formula & symmetry & system & functional & remark & result & lab value \\
\hline
In$_{3}$GaN$_{4}$ & P$\bar{4}$3m, #215 & - & WC & doubtful: it includes the strain energy of another functional's geometry & energy of mixing from InN and GaN in the F-43m structure 27.19 meV/atom & - \\
3R-MoS2 & R3m & sheet, 4 layers & DFT (LDA) & doubtful & electron affinity 4.46 eV & MoS2 (P63/mmc): electron affinity = 4 eV \\
Ag$_{6}$AsPS$_{8}$ & Pm, #6 & - & MACE-MPA-0 (machine-learned potential) & - & energy of formation -0.14 eV per atom & - \\
zirconium monosulfide (110) surface & P4/nmm, #129 & 10.2 Å film & RPBE & - & work function 2.88 eV & - \\
AlNO$_{4}$ (100) surface & I$\bar{4}$, #82 & 9.2 Å film & DFT (PBE) & - & ionization potential 7.33 eV & - \\
HfTi$_{3}$Si$_{3}$Ge & Pm, #6 & Ti-site Zr (ZrTi) (site 3 of 3), 1 in 12 & DFT (r2SCAN) & - & density of states within about 0.4 eV of the Fermi level 0.354 states/eV per atom & - \\
Rb$_{2}$MoAgCl$_{6}$ & Fm$\bar{3}$m, #225 & neutral O at an interstitial site (O$_{i}$), 30-atom cell & DFT (PBEsol) & - & largest shift of a host atom 0.207 Å & - \\
Zr$_{3}$GeO$_{8}$ & I$\bar{4}$2m, #121 & neutral vacant Zr site (VZr) (8-fold site), 24-atom cell & DFT (PBE) & - & calculated gap between filled and empty levels 0.000 eV & - \\
Ga$_{3}$AlN$_{4}$ (010) surface & Cm, #8 & 4.7 Å film & DFT (LDA) & - & ionization potential 5.85 eV & - \\
BeTe & F-43m & - & PET-MAD-S 1.6 (machine-learned potential) & - & volume 22.7 Å³ per atom & - \\
Al$_{3}$PSbAs & Cm, #8 & - & DFT (PBE) & - & hole mass (harmonic mean over directions) 0.245 m_e; energy of mixing from Al3PAs2 and Al3PSb2 in the Cm structure 21.78 meV/atom & - \\
Y$_{2}$PdNiBi$_{2}$ & R3m, #160 & neutral antisite Ni on the Pd sublattice (NiPd), 24-atom cell, from the pure elements & LAK & doubtful: it includes the strain energy of another functional's geometry & defect formation energy 0.52 eV & - \\
MgGe3O4 & Amm2 & - & DFT (r2SCAN) & - & hole mass (harmonic mean over directions) 1.481 m_e & - \\
YSc$_{2}$Al$_{2}$N$_{5}$ & Immm, #71 & - & DFT (PBEsol) & - & volume 10.9 Å³ per atom & - \\
Si$_{5}$C$_{3}$Ge$_{2}$ & I$\bar{4}$m2, #119 & - & PET-OMat-S (machine-learned potential) & - & elastic constant C44 93.67 GPa; Poisson's ratio (Hill average) 0.289; Vickers hardness (empirical estimate) 9.686 GPa & - \\
KSbS$_{2}$ (001) surface & C2/c, #15 & 8.9 Å film & r2SCAN+rVV10 & - & electron affinity 3.20 eV & - \\